Computed values

Q: What does r2SCAN+rVV10 give for SnTeSe (space group #31)?
A: The V/N is 29.4 Å³ per atom.

Q: What does r2SCAN give for Y2CrAuC (space group #123)?
A: The PDOS(EF) of yttrium 4d orbitals per eV per atom of Y is 0.39, the PDOS(EF) of chromium 3d orbitals per eV per atom of Cr is 0.31, the PDOS(EF) of gold 5d orbitals per eV per atom of Au is 0.065 and the PDOS(EF) of carbon 2p orbitals per eV per atom of C is 0.091.

Q: What does r2SCAN+rVV10 give for LiTlSr2Br6 (space group #146)?
A: The theoretical minimum direct band gap with spin-orbit coupling is 4.05 eV.

Q: What does r2SCAN give for CaLa5Ag6 (space group #65)?
A: The hyperbolic bandwidth is 0.00 eV and the average interband ε₂ between 800 and 2500 nm is 27.

Q: What does r2SCAN give for Ca2Pt7GaP3 (space group #119)?
A: The reflectivity at 450 nm is 48 %, the reflectivity at 550 nm is 52 %, the reflectivity at 633 nm is 58 % and the reflectivity at 650 nm is 58 %.

Task: estimate the r2SCAN result for SrPtSnGe2 (space group #107).
Answer: optical dielectric constant (real part, 633 nm) 0.91 and imaginary permittivity ε″ at 633 nm 15

Task: estimate the r2SCAN result for Ru4ZnP2 (space group #62).
Answer: ruthenium 4d occupation number per atom 7.4, occupied Ru 4d band center relative to the Fermi level -3.17 eV, zinc 3d occupation number per atom 10, occupied Zn 3d band center relative to the Fermi level -7.70 eV, phosphorus 3p occupation number per atom 3.3 and occupied P 3p band center relative to the Fermi level -6.03 eV

Task: estimate the r2SCAN result for CaTiSb (space group #129).
Answer: ΘCW -383 K